Computed values

compound & method & memory window (MW) [V] & base-10 logarithm of the retention time t_ret in s & log10 of the erase time in seconds \\
\hline
threefold vacancy in HfO2, 5 nm on 3.35 nm of SiO2 & HSE06 defect levels and relaxation energies in a Poisson and trap-rate device model & 4.73 & 7.72 & 0.0798 \\